Computed values

Sc$_{3}$GaAl$_{2}$N$_{6}$ in P1
functional: r2SCAN0
theoretical width of the largest electronic gap close to E$_{F}$: 4.872 eV
theoretical electronic gap between occupied and empty levels: 4.872 eV

Sr2CrO4Cl in Pbcm
functional: HSEsol
remark: doubtful
theoretical width of the largest electronic gap close to E$_{F}$: 2.192 eV

indium(II) telluride, Sb-for-Te substitution in a sheet, 1 out of 18
functional: DFT-HSE06
theoretical width of the largest electronic gap close to E$_{F}$: 1.180 eV
theoretical electronic gap between occupied and empty levels: 0.612 eV
total spin magnetic moment of the cell: 1 Bohr magnetons
maximum atom-resolved spin moment: 0.256 Bohr magnetons

2H-WSe2 in P63/mmc, under +0.8% of biaxial strain in the (0001) plane
functional: GFN1-xTB (tight binding)
theoretical width of the largest electronic gap close to E$_{F}$: 1.359 eV
theoretical electronic gap between occupied and empty levels: 1.359 eV
measured: unstrained WSe2 (2H, P63/mmc): band gap = 1.2 eV (bulk, indirect)

beta-tritin tetranitride
functional: r2SCANh
theoretical width of the largest electronic gap close to E$_{F}$: 1.238 eV
theoretical electronic gap between occupied and empty levels: 1.238 eV
measured: Sn3N4 (γ, spinel, Fd-3m): band gap = 1.55 eV

SnS2 in I41/amd
functional: LDA (VWN)
theoretical width of the largest electronic gap close to E$_{F}$: 0.987 eV
theoretical electronic gap between occupied and empty levels: 0.987 eV
measured: SnS2 (hexagonal, P-3m1): band gap = 2.22 eV (300 K)

HfGeO4 in Cmmm
functional: vdW-DF2
theoretical width of the largest electronic gap close to E$_{F}$: 1.294 eV
theoretical electronic gap between occupied and empty levels: 1.294 eV

Mg4S3Te in P3m1, Sb substituting for Te, 1 in 4
functional: r2SCAN0
remark: doubtful
theoretical width of the largest electronic gap close to E$_{F}$: 1.490 eV
total spin magnetic moment of the cell: 0.000 Bohr magnetons
maximum atom-resolved spin moment: 0.000 Bohr magnetons

Ga$_{2}$Al$_{2}$SiO$_{8}$ in C2/m, neutral Li interstitial, 39 atoms/cell
functional: optB88-vdW
theoretical width of the largest electronic gap close to E$_{F}$: 3.632 eV
theoretical electronic gap between occupied and empty levels: 0.000 eV

dialuminum trisulfide in Cc, neutral vacant S site (site 1 of 3), 30 atoms/cell
functional: HSE06@PBE
theoretical width of the largest electronic gap close to E$_{F}$: 3.838 eV
theoretical electronic gap between occupied and empty levels: 3.838 eV
measured: undoped Al2S3 (P61): band gap = 4.1 eV

YSc$_{2}$InN$_{4}$ in I4/mmm, Sn-for-Sc substitution, 1 out of 8
functional: DFT (LDA)
theoretical width of the largest electronic gap close to E$_{F}$: 0.834 eV
theoretical electronic gap between occupied and empty levels: 0.000 eV

Cd3Zn2S4Se in Cm, neutral S vacancy (site 3 of 4), 30-atom cell
functional: DFT-PBE
theoretical width of the largest electronic gap close to E$_{F}$: 1.031 eV
theoretical electronic gap between occupied and empty levels: 1.031 eV